[r2SCAN+U] Rb2PuI4Cl2 (C2/m): nearest-neighbour bond length d(Pu–Cl) = 2.59 Å, nearest-neighbour bond length d(Pu–I) = 3.01 Å, nearest-neighbour bond length d(Rb–Cl) = 3.39 Å
[r²SCAN] Sc2Pd3Zn4 (C2/m, #12): elastic constant C11 = 168 GPa, elastic constant C12 = 111 GPa, elastic constant C13 = 78.9 GPa, elastic constant C22 = 154 GPa, elastic constant C23 = 103 GPa, elastic constant C33 = 175 GPa